{"formula": "second transition state of Ge-Si bond rupture in Ge(SiH3)2(OH)-SiH3, modelling SiGe, by HF2⁻(aq) with NH4⁺(aq)", "case": "3 further explicit waters, etchant at 1 mol/L, its parts already together, direct path with no adduct; at this point: 2 H transfers", "xc": "ωB97M-V/SMD//B3LYP-D4", "intrinsic atomic orbital charge on the central Ge [e]": 0.86, "intrinsic atomic orbital charge on the leaving Si [e]": -0.06}